1. PrHCl2 [No. 194]: optB86b-vdW (remark: 4f moments left out) net magnetic moment per unit area of a freestanding monolayer 0 μB per nm²
2. Tm2SiI2 [No. 166]: optB86b-vdW (remark: 4f moments left out) net magnetic moment per unit area of a freestanding monolayer 0 μB per nm²